First-principles data

Crystal & Space group & Case & Theory & Remark & Result \\
\hline
Bi$_2$Se$_2$Te & - & S$_{Se}$ center (3-fold site) in a sheet, x_S = 25% & sX-LDA & doubtful & ionization energy 5.95 eV \\
CsHg & P$\bar{1}$, no. 2 & Zn$_{Hg}$ center (9-fold site), 1/16 substitution & DFT-r2SCAN & - & electronic DOS in a window of about ±0.4 eV centered on the Fermi energy 0.709 states/eV per atom \\